Crystal; Symmetry; Functional; RI; n_max − n_min; expt.
Cs4NaHf3H2F19; P2_1/m; r²SCAN, of the electrons alone, at long wavelengths; 1.468; 0.021; -
LiNpO4; R-3m; r²SCAN, of the electrons alone; 2.847; 1.110; -
NaGa(SO4)2; C2/m; r²SCAN, of the electrons alone, at long wavelengths; 1.594; 0.052; -
Li4ScTeBr5; C2/m; HSE06, of the electrons alone, at long wavelengths; 1.995; 0.293; -
calcium carbonate; R32; r²SCAN, of the electrons alone, at long wavelengths; 1.614; 0.161; "CaCO3 (R-3c): size of the birefringence 0.172 (chalk pigment); CaCO3 (calcite): refractive index 1.658 (at 589 nm, one index of a birefringent crystal)"
LiCa4B3N6; Im-3m; r²SCAN, of the electrons alone, at long wavelengths; 2.024; 0.000; -
NaAsF6; Cm; r²SCAN, of the electrons alone, at long wavelengths; 1.315; 0.011; -
gamma-tellurium(IV) oxide; -; r²SCAN, of the electrons alone, at long wavelengths; 2.135; 0.113; "TeO2 (phase not stated): refractive index 2.35 (visible); TeO2 (tellurite, Pbca): size of the birefringence 0.35 (single crystal, at 671 nm)"
Li2HF; P3m1; r²SCAN, of the electrons alone, at long wavelengths; 1.529; 0.033; -
fresnoite (Ba2TiSi2O8); -; r²SCAN, of the electrons alone; 1.778; 0.030; refractive index 1.775 (fresnoite), size of the birefringence 0.01 (fresnoite, single crystal, at 589 nm, synthetic)
strontium carbonate; R3m; r²SCAN, of the electrons alone, at long wavelengths; 1.648; 0.185; "SrCO3 (aragonite type, Pnma): refractive index 1.62 (average over the principal directions); SrCO3 (strontianite, Pnma): size of the birefringence 0.148 (at 589 nm, gamma minus alpha)"
AgYS2; R-3m; r²SCAN, of the electrons alone; 2.604; 0.115; -
caesium lithium tungstate; Cc; r²SCAN, of the electrons alone, at long wavelengths; 1.571; 0.004; -
Li2MgF4; Pbam; r²SCAN, of the electrons alone, at long wavelengths; 1.389; 0.011; -
marcasite-type iron diphosphide; -; PBEsol, of the electrons alone, at long wavelengths; 4.694; 0.729; -
KBi2InO6; R3; r²SCAN, of the electrons alone, at long wavelengths; 2.375; 0.299; -
AgPt(CN)3; Cc; r²SCAN, of the electrons alone, at long wavelengths; 1.785; 0.161; -
ordered NaAgBr1.5Cl0.5; P4/mmm; PBEsol, of the electrons alone, at long wavelengths; 2.121; 0.073; -
Ca3Mg3Te2O12; R3; r²SCAN, of the electrons alone, at long wavelengths; 1.840; 0.026; -
LaPaO4; I4_1/amd; r²SCAN, of the electrons alone, at long wavelengths; 2.275; 0.033; -
cadmium selenocyanate; C2/m; r²SCAN, of the electrons alone, at long wavelengths; 1.884; 0.392; -
strontium magnesium tetrafluoride; Cmc2_1; r²SCAN, of the electrons alone, at long wavelengths; 1.448; 0.024; -
BaAlF5; P212121; r²SCAN, of the electrons alone, at long wavelengths; 1.488; 0.015; -
sodium chlorate; R3m; r²SCAN, of the electrons alone, at long wavelengths; 1.539; 0.119; NaClO3 (P213): refractive index 1.513 (at 656.3 nm, 298 K)